When Na on Mo's site in 2H-MoS2 (space group P63/mmc) is calculated with r2SCAN+rVV10, the Bader charge of the Na atom (defect charge 0) is 0.81 e and the Bader charge of the Na atom (defect charge -3) is 0.81 e.